According to r²SCAN with spin–orbit coupling, TlKSe3 (space group Cmc2_1) has a valence spin splitting of 14 meV and a conduction spin splitting of 160 meV.
According to r²SCAN+rVV10, Ba3InBi3 (space group Cmce) has an energy above hull of 5 meV/atom, a cohesive energy of 3.42 eV/atom, a density of 6.53 g/cm³ and a formation energy with spin-orbit coupling of -0.985 eV/atom.